Relaxed structures from a DFT study of vanadium (V, which isn't a vacancy) on Sc's site in ScAl7N8 (Cm)

They can include metastable forms and reference structures, such as a clean host or a free molecule. Learned potentials proposed many of the starting structures, and made any amorphous part.

A periodic cell (Al56N64Sc7V, charge -1, atomic moments summing to 2.4 μB), relaxed in r2SCAN:
128
Lattice="-10.0372 -6.3218 -0.0035 10.0372 -6.3218 0.0035 0.0141 -6.3218 10.9645" pbc="T T T"
Al 0.034 -9.497 0.029
N 1.99 -9.479 0.016
Sc 5.001 -9.484 0.005
Al -5 -6.322 0.029
N -3.037 -6.322 0.016
Sc -0.009 -6.321 0.001
Al 5.052 -6.321 0.035
N 6.99 -6.321 0.022
N 1.99 -3.164 0.015
Sc 5.002 -3.159 0.005
Al 0.033 -3.143 0.028
V 0.018 -12.639 0.073
Al -2.452 -11.054 0.939
Al 2.53 -11.101 0.939
Al -7.508 -7.863 0.935
Al -2.469 -7.92 0.943
Al 2.547 -7.89 0.946
Al 7.585 -7.911 0.942
Al 2.547 -4.753 0.946
Al -2.47 -4.723 0.942
N -0.596 -10.945 0.984
N -0.585 -7.994 0.988
N -5.603 -7.811 0.993
N 4.429 -7.806 0.995
N -5.602 -4.832 0.993
N 4.429 -4.836 0.995
N -0.586 -4.648 0.987
N -0.597 -1.697 0.983
Al -4.986 -11.083 2.748
Al 0.046 -11.087 2.705
Al -9.992 -7.879 2.7
Al -4.984 -7.885 2.746
Al 0.03 -7.933 2.748
Al -4.984 -4.758 2.746
Al 0.03 -4.711 2.748
N -3.083 -11.079 2.757
N 1.959 -11.046 2.765
N -8.079 -7.919 2.761
N -3.071 -7.89 2.76
N 1.94 -7.918 2.758
Al 5.051 -7.882 2.751
N 6.954 -7.886 2.761
N -3.071 -4.754 2.76
N 1.94 -4.725 2.758
N -0.613 -9.499 3.545
N -5.632 -6.322 3.55
N 4.387 -6.322 3.548
N -0.613 -3.145 3.544
Al 2.515 -12.644 3.638
Al -2.494 -9.491 3.638
Al 7.543 -9.475 3.641
Al 2.504 -6.322 3.64
Al -2.433 -12.644 3.657
N -0.528 -12.644 3.682
Al -7.453 -9.479 3.654
N -5.533 -9.484 3.664
Al 2.585 -9.486 3.658
N 4.505 -9.481 3.668
Al -2.431 -6.322 3.662
N -0.514 -6.322 3.663
N -2.952 -12.644 5.486
Al 0.04 -12.644 5.509
N 1.998 -12.644 5.503
N -7.96 -9.481 5.48
Al -4.972 -9.484 5.51
N -3.019 -9.483 5.5
Sc 0.003 -9.486 5.477
N 2.078 -9.485 5.484
Al 5.065 -9.481 5.513
N 7.019 -9.483 5.503
Sc 10.04 -9.48 5.48
Sc -5.01 -6.322 5.481
N -2.938 -6.322 5.488
Al 0.043 -6.322 5.519
N 1.998 -6.322 5.5
Sc 5.015 -6.322 5.481
Al -2.456 -14.208 6.43
Al 2.565 -14.239 6.431
Al -2.455 -11.08 6.43
Al 7.592 -11.078 6.439
Al -7.478 -11.046 6.427
Al 2.565 -11.048 6.431
Al -2.445 -7.888 6.435
Al 2.56 -7.92 6.431
N -0.573 -14.129 6.474
N -0.573 -11.159 6.474
N -5.591 -10.968 6.469
N 4.451 -10.97 6.475
N -5.587 -7.996 6.472
N 4.447 -7.997 6.472
N -0.564 -7.812 6.478
N -0.564 -4.832 6.478
Al -4.98 -14.241 8.23
N -3.07 -14.24 8.239
Al 0.038 -14.208 8.233
N 1.949 -14.208 8.241
N -8.08 -11.075 8.231
Al 0.038 -11.08 8.232
N 1.949 -11.08 8.24
N 6.975 -11.053 8.247
Al -4.98 -11.046 8.231
N -3.07 -11.048 8.238
Al 5.067 -11.046 8.238
Al -4.971 -7.92 8.234
N -3.064 -7.913 8.243
N 1.957 -7.892 8.234
Al -9.99 -11.098 8.253
Al 0.047 -7.869 8.258
N -0.62 -12.644 9.029
N -5.635 -9.481 9.024
N 4.403 -9.484 9.028
Al -2.425 -15.806 9.144
N -0.51 -15.798 9.144
Al 2.516 -15.809 9.126
Al -7.46 -12.644 9.148
N -5.525 -12.644 9.138
Al -2.505 -12.644 9.125
Al 2.593 -12.644 9.141
N 4.507 -12.644 9.148
Al 7.578 -12.645 9.148
Al -2.425 -9.482 9.143
N -0.511 -9.49 9.143
Al 2.517 -9.479 9.126
N -0.591 -6.323 9.058
N -7.92 -12.643 10.948
N -2.952 -15.802 10.961
N 2.078 -12.643 10.963
N -2.953 -9.485 10.961

A periodic cell (Al56N64Sc7V, charge +1, atomic moments summing to 0.9 μB), relaxed in r2SCAN:
128
Lattice="-10.0372 -6.3218 -0.0035 10.0372 -6.3218 0.0035 0.0141 -6.3218 10.9645" pbc="T T T"
N -2.94 -9.497 0.003
N 1.983 -9.491 0.012
N -8.121 -6.33 0.007
Al -4.972 -6.322 0.026
N -3.024 -6.322 0.019
Sc -0.015 -6.323 -0.001
N 2.058 -6.324 0
Al 5.019 -6.323 0.026
N 6.969 -6.324 0.019
Sc -5.023 -3.168 -0.001
N 1.982 -3.159 0.013
Sc 5.011 -3.156 0.001
N -2.934 -3.145 0.005
V -0.003 -0.009 0.01
Al -2.49 -11.074 0.929
N -0.547 -11.082 0.895
Al -2.459 -7.925 0.944
Al 2.547 -7.89 0.946
Al 7.557 -7.891 0.932
Al 2.547 -4.759 0.948
Al -2.458 -4.72 0.945
N -0.521 -1.565 0.914
Al 2.526 -11.073 0.954
N -0.575 -8.027 0.979
Al -7.507 -7.903 0.951
N -5.631 -7.794 0.976
N 4.43 -7.817 0.985
N -5.633 -4.851 0.974
N 4.43 -4.829 0.985
N -0.574 -4.618 0.981
N -3.069 -11.082 2.74
Al 0.035 -11.068 2.739
Al -4.996 -7.881 2.741
N -3.085 -7.888 2.746
Al 0.036 -7.927 2.741
Al 5.051 -7.886 2.743
N 6.973 -7.885 2.742
Al -4.996 -4.764 2.739
N -3.085 -4.756 2.746
Al 5.049 -4.76 2.744
Al 0.037 -4.718 2.743
N 1.93 -11.051 2.753
Al -9.996 -7.898 2.751
N -8.101 -7.918 2.753
N 1.94 -7.918 2.757
N 1.941 -4.728 2.758
N -0.629 -9.505 3.509
N -5.648 -6.322 3.541
N 4.401 -6.324 3.543
N -0.627 -3.142 3.514
Al 2.512 -12.644 3.645
Al -2.516 -9.484 3.628
Al 7.523 -9.483 3.633
Al 2.515 -6.324 3.64
Al -2.439 -12.643 3.657
N -0.522 -12.642 3.656
Al -7.453 -9.488 3.658
N -5.534 -9.483 3.658
Al 2.582 -9.481 3.659
N 4.502 -9.484 3.66
Al -2.44 -6.322 3.65
N -0.518 -6.323 3.659
N -2.946 -12.643 5.476
Al 0.043 -12.641 5.512
N 1.995 -12.643 5.496
Sc 5.019 -12.643 5.479
N -7.977 -9.485 5.477
Al -4.973 -9.482 5.509
N -3.014 -9.477 5.492
Sc -0.017 -9.472 5.472
N 2.057 -9.481 5.478
Al 5.063 -9.483 5.512
N 7.022 -9.487 5.495
Sc 10.024 -9.489 5.478
N -2.945 -6.321 5.475
Al 0.043 -6.32 5.517
N 1.994 -6.322 5.498
Sc 5.016 -6.322 5.482
Al -2.462 -14.209 6.424
Al 2.559 -14.241 6.426
Al -2.462 -11.076 6.425
Al 7.577 -11.083 6.433
Al -7.478 -11.047 6.422
Al 2.558 -11.045 6.425
Al -2.461 -7.88 6.43
Al 2.556 -7.918 6.424
N -0.575 -14.132 6.465
N -0.575 -11.15 6.465
N -5.596 -10.968 6.471
N 4.445 -10.968 6.472
N -5.591 -7.996 6.468
N 4.439 -7.997 6.474
N -0.575 -7.792 6.505
N -0.574 -4.846 6.501
Al -4.985 -14.241 8.23
N -3.074 -14.235 8.24
Al 0.045 -14.201 8.224
N 1.951 -14.213 8.237
Al -9.983 -11.064 8.246
N -8.087 -11.08 8.242
Al 0.044 -11.082 8.224
N 1.95 -11.074 8.237
N 6.978 -11.057 8.249
Al -4.985 -11.046 8.232
N -3.073 -11.05 8.241
Al 5.059 -11.047 8.231
Al -4.978 -7.916 8.228
N -3.059 -7.908 8.245
N 1.944 -7.887 8.244
Al 0.047 -7.889 8.255
N -0.614 -12.642 9.027
N -5.627 -9.479 9.031
N 4.407 -9.485 9.033
Al -2.43 -15.802 9.136
N -0.512 -15.8 9.138
Al 2.529 -15.8 9.121
Al -7.472 -12.648 9.132
Al -2.496 -12.643 9.122
Al 2.583 -12.644 9.137
N 4.501 -12.643 9.142
Al -2.43 -9.483 9.137
N -0.513 -9.481 9.139
Al 2.526 -9.487 9.12
N -5.557 -12.644 9.16
Al 7.515 -12.643 9.152
N -0.583 -6.305 9.175
Al 0.062 -15.811 10.961
Al 0.062 -9.482 10.959

A periodic cell (Al28N32Sc3V, charge +2), relaxed in HSE06 with forces of up to 0.24 eV/Å left:
64
Lattice="-5.0116 6.3218 5.4805 5.0116 6.3218 -5.4805 -5.0257 6.3218 -5.484" pbc="T T T"
Al 0.041 11.087 -8.199
N -0.619 9.522 -7.447
Al -2.506 9.499 -7.341
Al -2.455 12.644 -7.302
N -0.531 12.643 -7.287
V -4.986 6.319 -5.473
Al 0.001 6.322 -5.467
N 1.931 6.322 -5.468
Al -4.962 9.485 -5.501
N -3.03 9.489 -5.476
Sc -0.023 9.496 -5.486
N 2.065 9.457 -5.474
N -2.976 12.643 -5.482
Al -4.962 15.802 -5.5
N -3.029 15.798 -5.476
N -5.533 7.801 -4.614
Al 2.51 7.882 -4.561
N -5.535 17.484 -4.611
N -0.631 7.808 -4.521
Al -2.497 7.928 -4.52
N -5.592 10.923 -4.5
Al -2.471 11.093 -4.529
Al -2.471 14.193 -4.529
N -5.592 14.364 -4.5
N -0.58 11.166 -4.446
Al 0.025 4.772 -2.754
N 1.952 4.762 -2.753
Al 0.025 7.871 -2.753
N 1.952 7.881 -2.753
N -3.082 4.73 -2.726
Al -4.971 7.878 -2.719
N -3.082 7.913 -2.725
Al -4.985 11.031 -2.736
Al 0.056 11.046 -2.706
N -3.06 11.065 -2.708
N -3.061 14.222 -2.708
Al -4.985 14.256 -2.736
N -5.629 9.443 -1.967
N -0.61 6.321 -1.931
Al -7.516 9.465 -1.86
Al -7.476 12.643 -1.879
Al -2.438 3.159 -1.822
N -0.52 3.171 -1.83
Al -2.494 6.322 -1.835
Al -2.436 9.484 -1.821
N -0.519 9.472 -1.829
N -5.575 12.643 -1.828
Al -2.546 12.643 -1.804
N -0.542 12.644 -1.698
N -3.008 6.322 0.025
Sc -0.022 6.322 0.014
Sc -5.035 9.469 -0.005
N -2.947 9.507 0.007
N -8.19 12.645 -0.007
Al -4.967 6.321 0.054
Al -2.455 4.71 0.941
Al -2.455 7.933 0.942
Al -2.502 11.083 0.92
N -5.592 7.799 1.033
Al -7.51 11.038 0.959
N -5.644 11.158 0.96
N -3.067 4.747 2.76
Al -4.957 7.919 2.773
N -3.068 7.895 2.761

A periodic cell (Al28N32Sc3V, charge +1, net moment 1 μB), relaxed in HSE06:
64
Lattice="-5.0116 6.3218 5.4805 5.0116 6.3218 -5.4805 -5.0257 6.3218 -5.484" pbc="T T T"
Al 0.037 11.072 -8.217
N -0.621 9.509 -7.443
Al -2.509 9.492 -7.342
Al -2.45 12.643 -7.314
N -0.529 12.645 -7.304
Al -2.511 15.793 -7.343
V -5.009 6.314 -5.477
Al 0.016 6.321 -5.469
N 1.951 6.32 -5.472
Al -4.966 9.48 -5.492
N -3.024 9.486 -5.479
Sc -0.022 9.492 -5.488
N 2.061 9.465 -5.482
N -2.969 12.643 -5.492
Al -4.967 15.804 -5.494
N -3.026 15.797 -5.479
N -5.552 7.873 -4.601
Al 2.537 7.891 -4.562
N -5.532 17.412 -4.586
N -0.616 7.808 -4.522
Al -2.495 7.897 -4.537
N -5.596 10.942 -4.508
Al -2.47 11.087 -4.537
N -0.581 11.164 -4.466
Al -2.468 14.199 -4.538
N -5.594 14.344 -4.506
Al 0.029 4.767 -2.757
N 1.953 4.758 -2.755
Al 0.027 7.876 -2.757
N 1.948 7.884 -2.753
N -3.078 4.727 -2.73
Al -4.98 7.892 -2.749
N -3.083 7.915 -2.731
Al -4.989 11.037 -2.742
N -3.07 11.059 -2.721
Al 0.041 11.074 -2.711
Al -4.987 14.248 -2.74
N -3.068 14.226 -2.721
N -5.635 9.453 -1.967
N -0.613 6.322 -1.939
Al -2.436 3.159 -1.829
N -0.517 3.17 -1.836
Al -2.5 6.322 -1.846
Al -2.438 9.483 -1.831
N -0.519 9.476 -1.837
Al -7.484 12.64 -1.846
N -5.569 12.642 -1.829
Al -2.522 12.642 -1.82
N -0.581 12.655 -1.779
Al -4.972 6.322 0.037
N -3.013 6.322 0.015
Sc -0.013 6.321 0
Sc -5.03 9.473 -0.012
N -2.946 9.5 0
N -8.117 12.638 -0.001
Al -2.458 4.715 0.939
Al -2.456 7.927 0.94
Al -7.503 11.06 0.943
Al -2.468 11.073 0.918
N -5.59 7.805 1.011
N -5.626 11.154 0.959
N -3.072 4.75 2.754
Al -4.965 7.898 2.766
N -3.066 7.891 2.755

A periodic cell (Al28N32Sc3V, net moment 2 μB), relaxed in HSE06 with forces of up to 0.10 eV/Å left:
64
Lattice="-5.0116 6.3218 5.4805 5.0116 6.3218 -5.4805 -5.0257 6.3218 -5.484" pbc="T T T"
Al 0.026 11.059 -8.228
N -0.628 9.497 -7.424
Al -2.516 9.488 -7.332
Al -2.447 12.644 -7.31
N -0.528 12.643 -7.298
V -5.024 6.322 -5.483
N -3.016 6.322 -5.482
Al 0.025 6.321 -5.457
N 1.97 6.321 -5.468
Al -4.983 9.467 -5.465
N -3.032 9.488 -5.471
Sc -0.018 9.485 -5.482
N 2.056 9.475 -5.48
N -2.966 12.643 -5.484
Al -4.983 15.819 -5.464
N -3.032 15.798 -5.471
N -0.602 7.81 -4.507
N -5.578 7.935 -4.533
Al -2.493 7.882 -4.545
Al 2.558 7.903 -4.548
N -5.599 10.959 -4.501
Al -2.47 11.081 -4.534
N -0.582 11.156 -4.479
Al -2.47 14.205 -4.534
N -5.599 14.327 -4.501
N -5.578 17.352 -4.533
N -3.079 4.728 -2.724
Al 0.025 4.763 -2.744
N 1.941 4.758 -2.735
Al -4.985 7.905 -2.747
N -3.079 7.915 -2.724
Al 0.025 7.88 -2.744
N 1.942 7.886 -2.735
Al -4.992 11.042 -2.735
N -3.077 11.054 -2.72
Al 0.035 11.083 -2.714
Al -4.993 14.246 -2.734
N -3.077 14.232 -2.72
N -0.62 6.322 -1.932
Al -7.526 9.477 -1.851
N -5.638 9.468 -1.945
N -0.598 12.643 -1.862
Al -2.437 3.161 -1.826
N -0.52 3.165 -1.827
Al -2.508 6.322 -1.843
Al -2.436 9.482 -1.826
N -0.518 9.478 -1.826
Al -7.479 12.643 -1.82
N -5.554 12.643 -1.824
Al -2.501 12.643 -1.828
Al -4.98 6.322 0.035
N -3.022 6.322 0.02
Sc -0.009 6.321 0.002
Sc -5.029 9.479 -0.002
N -2.955 9.49 0
Al -2.46 4.719 0.945
Al -2.46 7.924 0.945
Al -7.505 11.083 0.936
Al -2.454 11.061 0.932
N -5.594 7.809 1.001
N -5.614 11.154 0.974
N -3.07 4.751 2.756
Al -4.978 7.881 2.767
N -3.071 7.891 2.756

A periodic cell (Al28N32Sc3V, charge -1, net moment 3 μB), relaxed in HSE06 with forces of up to 0.20 eV/Å left:
64
Lattice="-5.0116 6.3218 5.4805 5.0116 6.3218 -5.4805 -5.0257 6.3218 -5.484" pbc="T T T"
Al 0.025 11.077 -8.254
N -0.624 9.492 -7.416
Al -2.509 9.488 -7.331
Al -2.451 12.643 -7.302
N -0.542 12.643 -7.285
Al 0.01 6.322 -5.461
N 1.961 6.321 -5.463
Al -4.993 9.461 -5.458
N -3.033 9.484 -5.468
Sc -0.018 9.487 -5.484
N 2.047 9.488 -5.489
N -2.963 12.643 -5.471
Al -4.993 15.826 -5.458
N -3.033 15.803 -5.468
V -5 6.321 -5.419
Al -2.488 7.861 -4.551
N -0.587 7.819 -4.501
Al 2.555 7.914 -4.546
N -5.622 8.01 -4.497
N -5.598 10.974 -4.507
Al -2.465 11.074 -4.531
N -0.581 11.151 -4.484
Al -2.465 14.212 -4.531
N -5.598 14.313 -4.507
N -5.622 17.276 -4.497
Al -4.987 7.888 -2.774
N -3.073 4.725 -2.727
Al 0.023 4.76 -2.741
N 1.933 4.759 -2.725
N -3.073 7.918 -2.727
Al 0.022 7.883 -2.741
N 1.932 7.883 -2.725
Al -4.993 11.037 -2.738
N -3.079 11.051 -2.722
Al 0.031 11.098 -2.707
Al -4.993 14.249 -2.738
N -3.079 14.236 -2.722
Al -2.515 6.321 -1.852
N -0.627 6.322 -1.934
Al -7.522 9.477 -1.85
N -5.637 9.472 -1.935
N -0.611 12.643 -1.911
Al -2.437 3.163 -1.829
N -0.519 3.166 -1.826
Al -2.438 9.48 -1.829
N -0.521 9.477 -1.827
Al -7.469 12.643 -1.827
N -5.54 12.643 -1.84
Al -2.482 12.643 -1.825
Al -4.988 6.322 0.036
N -3.029 6.321 0.013
Sc -0.004 6.322 -0.005
Sc -5.03 9.478 -0.004
N -2.965 9.477 -0.008
N -7.932 12.643 -0.026
Al -2.459 4.722 0.941
Al -2.46 7.921 0.941
Al -7.5 11.104 0.93
Al -2.456 11.05 0.934
N -5.592 7.814 0.997
N -5.598 11.146 0.979
N -3.067 4.747 2.748
N -3.067 7.896 2.748
Al -4.981 7.866 2.773

A periodic cell (Al28N32Sc3V, charge -2, net moment 4 μB), relaxed in HSE06:
64
Lattice="-5.0116 6.3218 5.4805 5.0116 6.3218 -5.4805 -5.0257 6.3218 -5.484" pbc="T T T"
Al 0.007 11.07 -8.231
N -0.63 9.492 -7.404
Al -2.513 9.483 -7.322
Al -2.441 12.643 -7.292
N -0.53 12.644 -7.263
N -2.812 6.322 -5.46
Al -0.033 6.322 -5.461
N 1.912 6.321 -5.47
Al -4.983 9.37 -5.472
N -3.016 9.49 -5.461
Sc -0.01 9.487 -5.469
N 2.055 9.468 -5.486
Sc -5.029 12.647 -5.479
N -2.957 12.643 -5.465
N -3.009 15.795 -5.462
Al -4.979 15.927 -5.478
N -0.58 7.827 -4.484
N -5.622 7.944 -4.476
Al -2.48 7.88 -4.543
Al 2.571 7.88 -4.545
N -5.586 10.946 -4.533
Al -2.455 11.076 -4.521
N -0.567 11.143 -4.468
Al -2.455 14.21 -4.522
N -5.586 14.347 -4.533
N -5.628 17.34 -4.462
Al -5.005 7.893 -2.759
Al -5.012 11.028 -2.758
Al -5.012 14.261 -2.757
N -3.087 4.729 -2.721
Al 0.025 4.759 -2.728
N 1.931 4.762 -2.708
N -3.089 7.912 -2.721
Al 0.025 7.882 -2.73
N 1.934 7.88 -2.712
N -3.111 11.035 -2.73
N -3.112 14.254 -2.732
Al 0.039 11.104 -2.639
N -0.738 12.652 -2.018
N -0.629 6.321 -1.927
N -5.641 9.472 -1.932
N -5.545 12.644 -1.861
Al -2.448 3.161 -1.828
N -0.542 3.183 -1.833
Al -2.516 6.321 -1.847
Al -7.524 9.482 -1.845
Al -2.45 9.481 -1.83
N -0.546 9.454 -1.836
Al -7.492 12.642 -1.805
Al -2.559 12.646 -1.838
N -3.015 6.323 0.017
Sc -5.024 9.479 0.005
N -2.959 9.498 -0.005
Al -4.979 6.321 0.066
Al -2.442 4.707 0.93
Al -2.443 7.939 0.931
Al -7.489 11.085 0.936
Al -2.447 11.083 0.94
N -5.578 7.823 1.007
N -5.59 11.137 0.997
N -3.045 4.742 2.729
N -3.047 7.901 2.732
Al -4.975 7.865 2.829
V -4.884 6.298 5.29

A periodic cell (Al28N32Sc3V, charge -4, net moment 4 μB), relaxed in HSE06:
64
Lattice="-5.0116 6.3218 5.4805 5.0116 6.3218 -5.4805 -5.0257 6.3218 -5.484" pbc="T T T"
Al 0.012 11.087 -8.273
Al -2.488 9.512 -7.355
N -0.613 9.529 -7.405
Al -2.43 12.643 -7.296
N -0.517 12.643 -7.263
Al -0.255 6.321 -5.461
Al -4.965 9.333 -5.506
N 2.045 9.449 -5.532
N -2.985 9.512 -5.475
Sc -0.011 9.527 -5.459
N -2.946 12.643 -5.472
N -2.985 15.775 -5.475
Al -4.965 15.954 -5.506
N -2.559 6.321 -5.427
N 1.748 6.321 -5.44
Al 2.541 7.848 -4.586
N -5.564 10.926 -4.592
N -5.564 14.361 -4.592
N -5.65 7.939 -4.495
Al -2.465 7.907 -4.541
N -0.571 7.891 -4.459
Al -2.441 11.093 -4.5
Al -2.441 14.193 -4.5
N -5.65 17.347 -4.495
N -0.55 11.175 -4.421
Al -4.999 7.878 -2.793
Al -5.084 11.013 -2.782
N -3.192 11.014 -2.764
Al -5.084 14.274 -2.782
N -3.191 14.273 -2.764
N -3.083 4.722 -2.73
Al 0.039 4.733 -2.728
N 1.94 4.786 -2.718
N -3.083 7.92 -2.73
Al 0.039 7.91 -2.728
N 1.94 7.857 -2.718
Al 0.093 11.243 -2.524
Al -2.447 3.126 -1.857
Al -2.504 6.321 -1.876
N -0.618 6.321 -1.946
N -5.625 9.436 -1.925
Al -7.499 9.453 -1.875
Al -2.447 9.517 -1.857
Al -7.667 12.643 -1.856
N -5.585 12.643 -1.919
N -1.005 12.643 -1.906
N -0.539 3.162 -1.841
N -0.539 9.481 -1.841
Al -2.763 12.643 -1.806
V -9.734 12.643 -0.248
N -2.967 9.516 -0.052
N -2.996 6.322 -0.015
Sc 0.01 6.321 -0.011
Sc -5.023 9.438 0.022
Al -4.96 6.321 0.086
Al -2.413 4.669 0.875
Al -2.413 7.974 0.875
Al -7.477 11.058 0.939
Al -2.471 11.117 0.894
N -5.583 11.074 1.021
N -5.562 7.79 1.06
N -2.953 4.636 2.634
N -2.953 8.007 2.634
Al -4.919 7.722 2.957

A periodic cell (Al28N32Sc3V, charge -3, net moment 5 μB), relaxed in HSE06:
64
Lattice="-5.0116 6.3218 5.4805 5.0116 6.3218 -5.4805 -5.0257 6.3218 -5.484" pbc="T T T"
Al 0.015 11.113 -8.293
N -0.623 9.509 -7.432
Al -2.504 9.491 -7.336
Al -2.448 12.643 -7.289
N -0.54 12.643 -7.248
Al -0.168 6.321 -5.471
N 1.819 6.322 -5.468
Al -4.975 9.34 -5.479
N -2.991 9.514 -5.464
Sc -0.041 9.509 -5.481
N 2.018 9.475 -5.495
N -2.962 12.643 -5.458
N -2.991 15.772 -5.464
Al -4.975 15.947 -5.479
Al 2.509 7.868 -4.561
Al -2.491 7.881 -4.55
N -0.576 7.864 -4.467
N -5.705 7.966 -4.491
N -5.583 10.933 -4.549
Al -2.447 11.088 -4.509
Al -2.447 14.199 -4.509
N -5.583 14.354 -4.549
N -5.705 17.32 -4.491
N -0.562 11.162 -4.44
Al -4.996 7.851 -2.813
Al -5.002 11.016 -2.772
Al -5.002 14.27 -2.772
N -3.073 4.717 -2.713
Al 0.018 4.748 -2.723
N 1.918 4.767 -2.703
N -3.073 7.926 -2.713
Al 0.018 7.895 -2.723
N 1.917 7.876 -2.702
N -3.103 11.038 -2.727
N -3.103 14.249 -2.727
Al 0.038 11.13 -2.605
N -5.634 9.456 -1.952
Al -2.518 6.321 -1.858
N -0.632 6.321 -1.929
Al -7.515 9.474 -1.855
Al -7.468 12.643 -1.862
N -5.532 12.643 -1.927
N -0.729 12.643 -1.907
Al -2.45 3.154 -1.822
N -0.544 3.172 -1.825
Al -2.449 9.489 -1.822
N -0.543 9.471 -1.825
Al -2.552 12.643 -1.793
N -3.011 6.322 0.012
Sc -0.007 6.321 0.004
Sc -5.052 9.456 0
N -2.993 9.49 -0.015
V -9.691 12.644 -0.008
N -7.58 12.643 -0.037
Al -4.974 6.321 0.074
Al -2.443 4.693 0.918
Al -2.443 7.95 0.918
Al -7.503 11.083 0.931
Al -2.502 11.097 0.919
N -5.573 7.803 1.04
N -5.588 11.1 1.013
N -3.045 4.734 2.714
N -3.045 7.909 2.714
Al -4.973 7.835 2.875

A periodic cell (Al28N32Sc3V, charge +2), relaxed in DD-RSH-CAM with forces of up to 0.10 eV/Å left:
64
Lattice="-5.0116 6.3218 5.4805 5.0116 6.3218 -5.4805 -5.0257 6.3218 -5.484" pbc="T T T"
Al 0.042 11.084 -8.194
N -0.622 9.521 -7.446
Al -2.507 9.499 -7.343
Al -2.454 12.643 -7.305
N -0.531 12.643 -7.288
Al -2.508 15.787 -7.343
V -4.979 6.323 -5.48
N -3.176 6.32 -5.483
Al 0 6.321 -5.465
N 1.927 6.321 -5.467
Al -4.959 9.491 -5.502
N -3.028 9.49 -5.474
Sc -0.023 9.495 -5.485
N 2.067 9.456 -5.472
N -2.973 12.644 -5.484
Al -4.96 15.796 -5.502
N -3.028 15.797 -5.474
N -5.527 7.799 -4.613
Al 2.512 7.879 -4.562
N -5.526 17.488 -4.614
N -0.632 7.807 -4.521
Al -2.495 7.932 -4.517
N -5.593 10.925 -4.5
Al -2.469 11.097 -4.527
Al -2.469 14.19 -4.527
N -5.593 14.362 -4.501
N -0.58 11.166 -4.449
Al 0.023 4.775 -2.753
N 1.951 4.761 -2.756
Al 0.023 7.868 -2.754
N 1.951 7.882 -2.755
N -3.084 4.727 -2.724
Al -4.969 7.881 -2.712
N -3.083 7.915 -2.724
Al -4.989 11.029 -2.737
Al 0.054 11.04 -2.711
N -3.065 11.067 -2.708
N -3.064 14.22 -2.708
Al -4.989 14.257 -2.737
N -5.634 9.444 -1.965
N -0.611 6.322 -1.93
Al -7.481 12.644 -1.885
Al -2.438 3.155 -1.82
N -0.521 3.172 -1.829
Al -2.494 6.321 -1.838
Al -2.439 9.488 -1.82
N -0.522 9.471 -1.829
N -5.582 12.643 -1.825
Al -2.552 12.643 -1.8
N -0.541 12.643 -1.699
N -3.005 6.321 0.023
Sc -0.017 6.321 0.013
Sc -5.034 9.469 -0.005
N -2.945 9.509 0.009
Al -4.966 6.322 0.056
Al -2.453 4.708 0.942
Al -2.453 7.935 0.942
Al -2.499 11.086 0.918
N -5.591 7.799 1.033
Al -7.506 11.032 0.964
N -5.642 11.158 0.959
N -3.071 4.747 2.759
Al -4.957 7.924 2.771
N -3.071 7.896 2.759

A periodic cell (Al28N32Sc3V, charge +1, net moment 1 μB), relaxed in DD-RSH-CAM:
64
Lattice="-5.0116 6.3218 5.4805 5.0116 6.3218 -5.4805 -5.0257 6.3218 -5.484" pbc="T T T"
Al 0.034 11.072 -8.226
N -0.623 9.511 -7.447
Al -2.51 9.493 -7.344
Al -2.448 12.643 -7.315
N -0.528 12.643 -7.304
V -5.009 6.321 -5.473
N -3.111 6.322 -5.479
Al 0.014 6.321 -5.467
N 1.95 6.322 -5.471
Al -4.967 9.482 -5.493
N -3.023 9.488 -5.479
Sc -0.02 9.492 -5.492
N 2.065 9.464 -5.481
N -2.966 12.643 -5.492
Al -4.966 15.803 -5.494
N -3.024 15.797 -5.479
N -5.541 7.873 -4.599
Al 2.544 7.891 -4.563
N -5.538 17.414 -4.599
N -0.615 7.808 -4.522
Al -2.492 7.9 -4.535
N -5.595 10.942 -4.507
Al -2.467 11.089 -4.537
N -0.58 11.161 -4.466
Al -2.467 14.197 -4.536
N -5.595 14.344 -4.507
Al 0.026 4.767 -2.758
N 1.95 4.758 -2.755
Al 0.027 7.873 -2.758
N 1.95 7.884 -2.755
N -3.082 4.727 -2.731
Al -4.978 7.893 -2.744
N -3.082 7.915 -2.73
Al -4.99 11.036 -2.742
N -3.071 11.059 -2.721
Al 0.043 11.072 -2.712
N -3.07 14.226 -2.721
Al -4.989 14.25 -2.742
N -5.635 9.453 -1.965
N -0.614 6.321 -1.94
Al -7.521 9.471 -1.863
Al -2.435 3.159 -1.83
N -0.518 3.167 -1.837
Al -2.5 6.321 -1.847
Al -2.435 9.484 -1.829
N -0.518 9.474 -1.838
Al -7.485 12.643 -1.846
N -5.572 12.643 -1.829
Al -2.524 12.643 -1.82
N -0.584 12.644 -1.771
Al -4.973 6.32 0.041
N -3.013 6.321 0.015
Sc -0.011 6.321 -0.001
Sc -5.031 9.472 -0.009
N -2.947 9.501 0
Al -2.456 4.713 0.939
Al -2.456 7.929 0.94
Al -7.505 11.064 0.944
Al -2.471 11.074 0.917
N -5.591 7.802 1.014
N -5.628 11.156 0.959
N -3.07 4.75 2.755
Al -4.969 7.891 2.77
N -3.07 7.892 2.754
